When a complex of a substitutional B dopant and interstitial C in Si-I (net charge -1 e) is calculated with r2SCAN (remark: such values missed their lab check; one k-point can split like atoms by about 0.3 eV; the frozen core may make Si's shifts 10 to 20% too large), the initial-state Si 2p binding-energy shift from the perfect crystal (mean over 4 atoms 4.0 Å from the defect's centre) is -0.31 eV.